Zr2Ti3CrN6 in No. 38, V_N× (site 5 of 6), calculated in a cell of 24 atoms by PBEsol+DMFT -> largest local d moment surviving at long times in the paramagnet 3.582 Bohr magnetons, largest unscreened (instantaneous) d-shell local moment 3.804 Bohr magnetons
CaTaNO2 in No. 140, (100) slab, film 8.1 angstroms in thickness by PBEsol -> electron affinity (EA) 3.44 eV
CsP2H3O6 in No. 2, Si_P (site 2 of 2), site fraction 1/4 by PBEsol -> net spin magnetic moment per cell 1 Bohr magnetons, largest on-site spin moment 0.096 Bohr magnetons
Mg7CoGe6O21 in No. 2, short dopant–dopant distance by HSE06 -> calculated gap between the highest occupied and lowest unoccupied levels 3.216 eV, net spin magnetic moment per cell 2 Bohr magnetons, largest on-site spin moment 0.959 Bohr magnetons
Fe2Ni7 in No. 162, Co_Ni (next to 6 Fe and 6 Ni), site fraction 1/21 by SevenNet-0 (machine-learned potential) -> substitutional energy 0.03 eV
Cu2CdSiTe4 in No. 42 by r2SCAN -> calculated band gap 0.74 eV
SrCaZnN2 in No. 107 by PBEsol -> arithmetic mean of the Voigt and Reuss shear moduli 40.67 GPa, VRH-averaged elastic modulus E 104.0 GPa, elastic tensor component C11 136.4 GPa, elastic tensor component C12 33.96 GPa, elastic tensor component C13 43.52 GPa, elastic tensor component C33 202.7 GPa
PdAu3Sn6 in No. 14 by PBEsol -> density of states within about 0.4 eV of the Fermi energy 0.381 states/eV per atom
YSc2Al in No. 123, Hf_Y, site fraction 1/8 by r2SCAN -> substitutional energy 0.08 eV
VCr2Mn in No. 139 by PBEsol -> density of states within about 0.4 eV of the Fermi energy 0.773 states/eV per atom
InGa7P5As3 in Cm, neutral In-on-As antisite (site 2 of 3), 32-atom cell by LDA -> calculated gap between the highest occupied and lowest unoccupied levels 0.000 eV
V5W4Cr in P4/mmm by PBEsol -> incompressibility 258 GPa
In2Ga3AsSb4 in Imm2, neutral In-on-Sb antisite (site 3 of 4), 30-atom cell, from the pure elements by PBEsol -> ΔEf 1.35 eV
Zr6CoIn2 in No. 189, Hf_Zr (13-fold site), site fraction 1/18 by r2SCAN -> a-axis lattice constant 8.092 Å, length of lattice vector c 3.407 Å, mean dopant-site bond length (CN = 13) 3.215 Å, per-atom volume change ΔV/V0 -0.229 %
Mg2AgAlS4 in No. 121 by MACE-MPA-0 (machine-learned potential) -> ΔHf -1.10 eV/atom
IrPt8 in No. 139 by PBEsol -> average volume per atom 14.9 Å³ per atom
Ir2RhCo4Ni in No. 123, Co_Ni×, calculated in a cell of 32 atoms by r2SCAN -> density of states within about 0.4 eV of the Fermi energy 0.930 states/eV per atom, spin polarization ratio near the Fermi energy -48.55 %, net spin magnetic moment per cell 47.64 Bohr magnetons, largest on-site spin moment 2.162 Bohr magnetons
orthorhombic Cu2GeSe3 in Imm2, Al substituting for Ge, 1 in 5 by r2SCAN -> a-axis lattice constant 3.919 Å, length of lattice vector b 11.75 Å, length of lattice vector c 5.595 Å, mean dopant-site bond length (CN = 4) 2.417 Å, per-atom volume change ΔV/V0 -0.499 %
K2TlPO4 in No. 44 by LDA -> calculated band gap 3.57 eV
MnAg3S4 in No. 121, (100) slab, film 14.0 angstroms in thickness by LDA (remark: doubtful: it includes the strain energy of another functional's geometry) -> γ_surf 0.56 J/m²
CoNi3Cu4 in P-4m2, Fe substituting for Co, 1 in 4 by BEEF-vdW -> density of states within about 0.4 eV of the Fermi energy 0.967 states/eV per atom, spin polarization ratio near the Fermi energy -52.89 %, net spin magnetic moment per cell 12.07 Bohr magnetons, largest on-site spin moment 2.843 Bohr magnetons
TiMo2SiC4 in No. 156, V_Ti×, calculated in a cell of 32 atoms by PBEsol -> density of states within about 0.4 eV of the Fermi energy 0.323 states/eV per atom
Hf4Si3Ge in Pm-3m by PBEsol -> density of states within about 0.4 eV of the Fermi energy 0.287 states/eV per atom, arithmetic mean of the Voigt and Reuss shear moduli 44.54 GPa, VRH-averaged elastic modulus E 119.7 GPa, ω_max(Γ) of the simulation cell 345.2 cm⁻¹, mixing enthalpy with respect to Fm-3m HfSi and Fm-3m HfGe 1.584 meV per atom, VRH Poisson's ratio 0.344
AuZnGe in No. 216, Al_Zn, site fraction 1/8 by HSE06 (remark: doubtful) -> substitutional energy -0.47 eV
TiNb2V in F-43m, (110) surface, 4.5 Å film by r2SCAN (remark: doubtful: the cells may be in different spin or electronic states, so their differences needn't come from the stated change) -> net spin moment 0.77 μB/atom
Ba2CuWO6 in No. 139, O_i×, 30-atom supercell, elemental reference states by PBEsol -> ΔEf 1.75 eV
Ti3Cu2Al4 in C2/m by r2SCAN -> a-axis lattice constant 9.323 Å, length of lattice vector b 4.248 Å, length of lattice vector c 7.900 Å, density 4.665 g/cm3, average nearest-neighbor distance 2.515 Å, angle β between the conventional lattice vectors a and c 120.5 deg
NbRhAl2, (110) film, about 8 Å thick (on the ordered crystal's own axes), with Cu for the outermost Al by PBEsol -> work function Φ 4.49 eV
MgGa2GeN4 in No. 121, (100) slab, film 4.6 angstroms in thickness by HSE12 -> calculated Eg^dir 0.551 eV
Cs2ScCoBr6 in P-3m1 by r2SCAN -> largest on-site spin moment 1.964 Bohr magnetons
CaYRh2 in No. 123, V_Ca×, calculated in a cell of 32 atoms by HISS -> density of states within about 0.4 eV of the Fermi energy 0.315 states/eV per atom
Y5ScN6 in No. 12 by r2SCAN -> a-axis lattice constant 5.923 Å, length of lattice vector b 10.26 Å, length of lattice vector c 5.920 Å, density 5.616 g/cm3, average nearest-neighbor distance 2.383 Å, angle β between the conventional lattice vectors a and c 109.5 deg